First-principles data

formula	space group	functional	remark	result
Ca$_2$Rh$_6$GaSnGe$_2$	P$\bar{6}$m2	r²SCAN	-	formation enthalpy -0.7 eV per atom
Na$_4$BrCl$_3$	Amm2	GGA-PBEsol	doubtful: the cell and its end members may not have kept one structure	ΔE$_{mix}$ vs. P42/mnm NaBr and P42/mnm NaCl 1.953 meV per atom
MgMn$_3$SeTe$_3$	C2	PET-OMat-S (machine-learned potential)	-	θ$_D$^el 179.6 K
CdZn$_2$SeTe$_2$	Imm2	HSE	-	calculated electronic band gap 1.6 eV